{"formula": "TlRbC4O4", "sg": "C2/m", "xc": "DFT-r2SCAN", "high-frequency dielectric constant ε∞ (r2SCAN)": 3.04}
{"formula": "AlGaTe3", "sg": "Cc", "xc": "DFT-r2SCAN", "high-frequency dielectric constant ε∞ (r2SCAN)": 8.28}
{"formula": "BaZn3V2O10H2", "sg": "R-3m", "xc": "DFT-r2SCAN", "high-frequency dielectric constant ε∞ (r2SCAN)": 3.79}
{"formula": "ordered Ga0.5Al0.5Cl3", "sg": "P312", "xc": "DFT-r2SCAN", "high-frequency dielectric constant ε∞ (r2SCAN)": 3.15}
{"formula": "InCsO2", "sg": "Pna21", "xc": "DFT-r2SCAN", "high-frequency dielectric constant ε∞ (r2SCAN)": 3.49}
{"formula": "Pb2RaCl6", "sg": "Immm", "xc": "DFT-r2SCAN", "high-frequency dielectric constant ε∞ (r2SCAN)": 3.73}
{"formula": "ZnBa2O2Br2", "sg": "C2/m", "xc": "DFT-r2SCAN", "high-frequency dielectric constant ε∞ (r2SCAN)": 3.58}
{"formula": "RbNa3TiS4", "sg": "R3m", "xc": "DFT-r2SCAN", "high-frequency dielectric constant ε∞ (r2SCAN)": 2.91}